| formula | system | theory | remark | reaction barrier measured from the adsorbed reactant [eV] |
|---|---|---|---|---|
| the reaction Rh(EtCp)(cod)* → Rh(cyclo[CCH2CH2CHCHCH2CH2CH])(EtCp)* + H* on Rh(100) | cod: 1,5-cyclooctadiene | r²SCAN+rVV10//rev-vdW-DF2 | the same calculation in rev-vdW-DF2 missed its lab check; an adsorbed state has a lower form, perhaps behind a barrier; the path may rise further; only an estimate, as no saddle converged; further bonds break past the saddle | 0.10 |